r2SCAN+rVV10+SOC run on tetragonal TaRhPt₂ (space group No. 123) finished: mean atomic volume = 15 A^3/atom
MACE-MPA-0 (machine-learned potential) run on MgScSi2 (space group P4/mmm) finished: mean atomic volume = 17 A^3/atom
GGA-PBEsol run on orthorhombic MgSiN₂, +1.5% biaxial strain in the (100) plane finished: mean atomic volume = 11 A^3/atom
DFT-LDA run on orthorhombic Al₃BSb₂As₂ (space group No. 38) finished: mean atomic volume = 23 A^3/atom